DFT results

We ran r²SCAN with a full core hole on an O atom (neighbours Ga at 1.91 Å (which has 4 O), Ga at 1.96 Å (5 O), Ga at 1.97 Å (3 O), In at 2.47 Å (6 O); 3.25 Å from the defect) at an O vacancy (charge 0; the missing O was bonded to 1 Ga and 3 Zn; nearest metals Ga at 1.5 Å, Zn at 1.5 Å, Zn at 2.6 Å, Zn at 2.7 Å and Ga at 3.6 Å) in InGaZnO4 in the amorphous phase (1 eV line broadening, absolute energy scale set by the measured peak of ZnO) (remark: such values missed their lab check; a learned potential made the glass) and found that its photon energy at which the O K-edge absorption cross section first reaches 0.25 Mb is 532.57 eV, its O K-edge absorption centroid position in the 528–548 eV window is 538.84 eV, its oxygen K-edge absorption peak energy (1st of 3 peaks) is 535.0 eV, its E_peak (O K-edge XAS, 2nd of 3 peaks) is 537.5 eV and its O K-edge absorption peak energy (3rd of 3 peaks) is 539.2 eV.